Computed values

BN in F-43m, As on B's site, with the pure elements as reservoirs
functional: r2SCAN with HSE06 band edges
remark: an unsure finite-size correction; not checked against measurements
energy of defect formation with the Fermi level at the gap centre: 9.85 eV
equilibrium charge state for a mid-gap Fermi level: 2 e

the aqueous oxidation of the Si-H bond of SiH2(SiH3)-H (a cluster model of silicon) by peracetic acid, 3 further explicit waters, etchant at 1 mol/L, multistep oxidation
functional: LC-ωPBE-D3(BJ)/SMD//B3LYP-D4
remark: this method missed its lab check
Gibbs energy change ΔG for forming the prereaction complex from the separated reactants at 25 °C: 23.4 kJ mol⁻¹
ΔG‡(TS1) vs. separated reactants (Si–O formation, 25 °C): 122.3 kJ mol⁻¹
relative Gibbs energy of the intermediate adduct (25 °C, separated reactants taken as zero): 104.2 kJ mol⁻¹
free energy of the second transition state (H–O bond forming, Si–H and O–O bonds breaking, hydrogen transfer) with respect to the isolated reactants at 25 °C: 161.3 kJ mol⁻¹
ΔG of the product complex vs. separated reactants (25 °C): -393.6 kJ mol⁻¹

formation of [Nb(O2)2(OH)(H2O)3] and H2O from [NbO(O2)(OH)(H2O)3] and H2O2 in aqueous solution, ligand, in any protonation state: peroxide
functional: ωB97M-V/SMD//B3LYP-D4 with no outer waters
remark: not checked against measurements, and ωB97M-V/SMD's mean absolute error on binding constants is 8.1 log units
log_10 K (25 °C): 3.1
standard reaction Gibbs energy at 25 °C: -17.5 kJ mol⁻¹

W (110), bare, tetrakis(dimethylamido)molybdenum adsorbed on a full inhibitor layer of aniline (bound by aniline → C6H6N* + ½ H2; 2.0 per nm²), lateral cell area: 1.48 nm²
functional: r2SCAN+rVV10
minimum interatomic distance between H of the adsorbed molecule and W of the substrate surface: 3.06 Å
Δz of the precursor's Mo from the undisturbed layer's top heavy atom, positive above it: 3.6 Å
sum of the Bader net atomic charges over the adsorbed molecule: 0.12 e